DFT results

formula & space group & case & functional & remark & result \\
\hline
cubic FeAu & Pm$\bar{3}$m, no. 221 & - & RPA@PBEsol & not the ground state; doubtful: it includes the strain energy of another functional's geometry & heat of formation 0.1 eV/atom \\
spinel CdGa2O4 & Fd-3m & at 4 GPa & WC & - & bulk modulus B 185 GPa \\